First-principles data

O-vacancy defect near the HfO2(100) (orthorhombic)/SiO2 (amorphous) interface, 0.4 Å into the orthorhombic HfO2 from interface 2, at a site bonded to 2 Hf | HSE06 hybrid DFT (remark: one site in one model) | net spin moment (charge state +1) 1 μB | shortest distance across the vacancy, Hf-Hf (charge state +1) 3.44 Å | largest Hirshfeld spin of one atom, on Hf (charge state +1) 0.39 μB
N-vacancy defect near the interface between Al2O3 and Al0.25Ga0.75N(0001), 6.1 Å into the Al0.25Ga0.75N from interface 2, the N face, (000-1), of Al0.25Ga0.75N against Al2O3, at a site bonded to 4 Ga | HSE06 hybrid DFT (remark: one site in one model) | net spin moment (charge state -1) 0.00 μB | shortest distance across the vacancy, Ga-Ga (charge state -1) 2.64 Å